When C₁₇H₁₃F₄NOS (space group P1̄) is calculated with r2SCAN+rVV10, the effective electron mass at 11° to the [11̄0] direction is 7.1 m0 and the effective electron mass at 15° to the [110] direction is 9.5 m0.
When C₂₈H₁₈N₆ (space group P1̄) is calculated with r2SCAN+rVV10, the electron mass parallel to the a-axis is 0.57 m0, the m_e* (16° from c*) is 1.7 m0 and the electron effective mass at 25° from the normal to the ac plane is 11 m0.
When the lithium erbium scandium selenide Li₃ErSc₂Se₆ (space group C2/m) is calculated with r²SCAN, the effective electron mass in the b direction is 0.50 m0, the effective mass of electrons at an angle of 7° to the crystallographic a axis is 0.54 m0 and the m_e* (7° from c*) is 0.79 m0.
We ran r²SCAN on ordered Rb₀.₅Li₀.₅AcO₂ (space group Cmcm) and found that its electron mass parallel to the a-axis is 0.39 m0, its m_e* along c is 0.46 m0 and its effective electron mass in the b direction is 0.58 m0.
We ran r2SCAN+rVV10 on C₃₆H₁₆N₄O₂ (space group P1̄) and found that its effective mass of electrons at an angle of 2° to the crystallographic b axis is 1.2 m0, its electron effective mass at 5° from the normal to the bc plane is 5.6 m0 and its electron effective mass in a direction tilted 5 degrees from the c axis is 34 m0.
When HgC₁₂N₆H₈Br₂ (space group P1̄) is calculated with r2SCAN+rVV10, the effective mass of electrons at an angle of 15° to the crystallographic a axis is 1.7 m0, the electron effective mass in a direction tilted 12 degrees from the c axis is 3.2 m0 and the electron effective mass at 2° from the normal to the ac plane is 23 m0.
We ran r²SCAN on TmScO₂Se (space group P2₁/m) and found that its electron effective mass in a direction tilted 8 degrees from the c axis is 0.60 m0, its electron effective mass at 8° from the normal to the bc plane is 1.0 m0 and its effective electron mass in the b direction is 1.1 m0.
We ran r²SCAN on the copper aluminum tin selenide CuAlSnSe₄ (space group Imma) and found that its electron mass parallel to the a-axis is 0.18 m0, its m_e* along c is 0.20 m0 and its effective electron mass in the b direction is 0.37 m0.
When NaLi₂AsS₄ (space group I4̄2m) is calculated with r²SCAN, the effective mass of electrons in the (001) plane is 0.73 m0 and the m_e* along c is 0.57 m0.
We ran r2SCAN+U on the chromium titanium oxide CrTi₂O₅ (space group P1̄) and found that its effective mass of electrons at an angle of 14° to the crystallographic b axis is 2.8 m0, its electron effective mass at 27° from the normal to the bc plane is 3.8 m0 and its electron effective mass in a direction tilted 27 degrees from the c axis is 8.9 m0.
We ran r²SCAN on Ge(SO₃)₂ (space group P2₁/c) and found that its effective electron mass at 13° to the [101̄] direction is 0.54 m0, its effective electron mass at 23° to the [101] direction is 0.70 m0 and its effective electron mass in the b direction is 0.75 m0.
When BaGe₆N₈ (space group Imm2) is calculated with r²SCAN, the electron mass parallel to the a-axis is 0.62 m0, the effective electron mass in the b direction is 0.87 m0 and the m_e* along c is 1.1 m0.
We ran r²SCAN on Ca₄P₆O₁₉ (space group P1̄) and found that its effective electron mass at 16° to the [111] direction is 0.51 m0, its effective electron mass at 19° to the [11̄0] direction is 0.52 m0 and its effective electron mass at 16° to the [111̄] direction is 0.58 m0.
We ran r2SCAN+rVV10 on the tantalum tungsten oxide Ta₂W₂O₁₁ (space group R3̄m) and found that its effective mass of electrons in the (001) plane is 0.68 m0 and its m_e* along c is 1.8 m0.
When the aluminum tin oxide Al₂SnO₅ (space group Cmcm) is calculated with r²SCAN, the m_e* along c is 0.36 m0, the electron mass parallel to the a-axis is 0.42 m0 and the effective electron mass in the b direction is 0.49 m0.
When SrCd₂Br₆·8H₂O (space group P2₁2₁2) is calculated with r2SCAN+rVV10, the electron mass parallel to the a-axis is 0.33 m0, the effective electron mass in the b direction is 0.47 m0 and the m_e* along c is 0.48 m0.
When Gd2Mo3O12 (space group P-421m) is calculated with r²SCAN, the effective mass of electrons in the (001) plane is 2.5 m0 and the m_e* along c is 2.0 m0.
When BiAsO₄ (space group I4₁/amd) is calculated with r²SCAN, the effective mass of electrons in the (001) plane is 1.1 m0 and the m_e* along c is 2.2 m0.
When KV₃O₆(SeO₃)₂ (space group P6₃) is calculated with r²SCAN, the effective mass of electrons in the (001) plane is 7.9 m0 and the m_e* along c is 27 m0.
We ran r2SCAN+rVV10 on GeO (space group Pbcm) and found that its m_e* along c is 0.33 m0, its electron mass parallel to the a-axis is 0.62 m0 and its effective electron mass in the b direction is 0.71 m0.
We ran r²SCAN on the yttrium vanadium oxide Y₃VO₇ (space group C222₁) and found that its m_e* along c is 1.1 m0, its effective electron mass in the b direction is 2.9 m0 and its electron mass parallel to the a-axis is 4.9 m0.
When Ti3VSb2(PO4)6 (space group R3) is calculated with r2SCAN+U, the m_e* along c is 40 m0.
We ran r²SCAN on NaAcOCl2 (space group P4/nmm) and found that its effective mass of electrons in the (001) plane is 0.48 m0.
When SrCaMgSbAs (space group Cmc2₁) is calculated with r2SCAN+rVV10, the electron mass parallel to the a-axis is 0.16 m0, the m_e* along c is 1.0 m0 and the effective electron mass in the b direction is 1.2 m0.